Calculated properties

PET-OMat-S (machine-learned potential) run on tetragonal UGeTe [I4/mmm], neutral Ge on the Te site (Ge_Te), 30-atom cell, from the pure elements finished: formation energy = 1.41 eV